DFT results

With r2SCAN+rVV10, we obtain for wz-AlN with a cation-site Lu concentration of 8.33% ((0001) film biaxially strained by -2%, one Al44Lu4N48 SQS, P reversal in 48 f.u., lowest path found, path unconstrained) (remark: not checked against measurements) a ferroelectric switching barrier of 83.3 meV per formula unit.
Calculations on wurtzite-structure ZnO containing 4.17 at.% lithium and 4.17 at.% gallium relative to total cations (zero stress, single Zn44Li2Ga2O48 SQS, lowest-energy unconstrained switching path found, 48 f.u. reversed) with DFT-LDA (remark: not checked against measurements) yield a ferroelectric switching barrier of 62.4 meV per formula unit.
With HSE06 on r2SCAN+rVV10 geometries, we obtain for the polar Pca2₁ phase of HfO2 with 9.38 cat.% Cd and compensating vacancies on 4.69% of O sites (zero stress, single Hf29Cd3O61 SQS, lowest-energy unconstrained switching path found, 32 f.u. reversed) (remark: not checked against measurements; the saddle is unconfirmed) a ferroelectric switching barrier of 49.1 meV per formula unit.
Calculations on the polar Pca2₁ phase of HfO2 with 3.12 cat.% Mg and compensating vacancies on 1.56% of O sites (ε = +3% (biaxial), (001) film, Hf31MgO63 SQS supercell, uniform P reversal, oxygen moving across the cation planes via a Pbcm structure) with HSE06 on r2SCAN+rVV10 geometries (remark: not checked against measurements) yield a ferroelectric switching barrier of 206.3 meV per formula unit.
With r2SCAN meta-GGA, we obtain for hexagonal wurtzite Al0.67Sc0.33N with a cation-site Ca fraction of 4.17% and an anion-site O fraction of 4.17% (zero stress, single Al30Sc16Ca2N46O2 SQS, lowest-energy unconstrained switching path found, 48 f.u. reversed) (remark: not checked against measurements) a ferroelectric switching barrier of 63.3 meV per formula unit.
Calculations on the polar Pca2₁ phase of ZrO2 with 18.8 cat.% Fe and compensating vacancies on 4.69% of O sites (fully relaxed, one Zr26Fe6O61 SQS, uniform switching through the tetragonal P4_2/nmc structure) with r2SCAN+rVV10 (remark: not checked against measurements; includes an atom's hop to another site; probably an upper bound; an electronic state is unsure) yield a ferroelectric switching barrier of 16.3 meV per formula unit.
With HSE06 on r2SCAN+rVV10 geometries, we obtain for ZrO2 (polar orthorhombic, No. 29) doped with La and Nb on 6.25% and 6.25% of the cation sites respectively (zero stress, single Zr28La2Nb2O64 SQS, homogeneous polarization switching via Pbcm, O ions crossing the cation planes) (remark: not checked against measurements) a ferroelectric switching barrier of 146.3 meV per formula unit.
Calculations on polar orthorhombic (Pca21) ZrO2 (stress-free, lowest unconstrained path found for polarization reversal in 32 formula units) with r2SCAN meta-GGA (remark: not checked against measurements; its saddle is one of uniform reversal) yield a ferroelectric switching barrier of 40.8 meV per formula unit.
Calculations on polar orthorhombic (Pca21) HfO2 ((101) film, biaxial strain ε = +1%, uniform switching, oxygen passing through the cation planes via the Pbcm structure) with DFT-LDA (remark: not checked against measurements) yield a ferroelectric switching barrier of 185.7 meV per formula unit and a c-axis spontaneous polarization, half the polarization change on switching of 68.4 μC/cm².
Calculations on wz-Al0.75Sc0.25N with a cation-site La concentration of 8.33% (zero stress, single Al32Sc12La4N48 SQS, lowest-energy unconstrained switching path found, 48 f.u. reversed) with GGA-PBEsol (remark: not checked against measurements) yield a ferroelectric switching barrier of 56.6 meV per formula unit.
Calculations on polar orthorhombic (Pca21) Hf0.5Zr0.5O2 (ε = 0% (biaxial), (001) film, Hf16Zr16O64 SQS supercell, uniform P reversal, oxygen moving across the cation planes via a Pbcm structure) with GGA-PBEsol (remark: not checked against measurements) yield a ferroelectric switching barrier of 154.6 meV per formula unit and a c-axis spontaneous polarization, half the polarization change on switching of 66.9 μC/cm².
Calculations on wurtzite GaN with Mg on 12.5% of the cation sites and Hf on 12.5% of the cation sites (stress-free, one quasi-random Ga36Mg6Hf6N48 cell, uniform polarization reversal through the layered hexagonal structure) with GGA-PBEsol (remark: not checked against measurements) yield a ferroelectric switching barrier of 259.7 meV per formula unit, an energy of the switched state referenced to the as-built state, dopants staying on the same sites of -2.3 meV per formula unit and a c-axis spontaneous polarization, half the polarization change on switching of 123.1 μC/cm².